crystal & space group & case & method & result \\
\hline
Sr2CoAuP & P4/mmm & - & HSE06 & softest optical mode frequency at q = 0 (negative if unstable) -50.89 cm⁻¹ \\
HgCd4Se2Te3 & #160 & - & Stillinger-Weber (force field) & softest optical mode frequency at q = 0 (negative if unstable) 29.42 cm⁻¹ \\
NbAsP & C2/m & +2.4% shear strain between [001] and [010] & r²SCAN & softest optical mode frequency at q = 0 (negative if unstable) 144.1 cm⁻¹ \\
Ga5N4As & I-4m2 & on the lattice of Al5N4As & r²SCAN & softest optical mode frequency at q = 0 (negative if unstable) 68.90 cm⁻¹ \\
TaMnFeSn & F-43m & - & optPBE-vdW & softest optical mode frequency at q = 0 (negative if unstable) 151.8 cm⁻¹ \\
Zn4MgS3Se2 & #160 & - & r²SCAN & softest optical mode frequency at q = 0 (negative if unstable) 40.53 cm⁻¹; relative permittivity εr (electronic contribution, averaged over directions) 5.395; long-wavelength refractive index n∞ averaged over polarisation directions 2.323; linear birefringence (e-ray index minus o-ray index) -0.029 \\
In3Ga5Se5S3 & P3m1 & at 4 GPa & rVV10 & softest optical mode frequency at q = 0 (negative if unstable) 19.86 cm⁻¹ \\
InZn2Hf3 & #123 & +0.5% strain applied along the [001] axis & r²SCAN & softest optical mode frequency at q = 0 (negative if unstable) 63.20 cm⁻¹ \\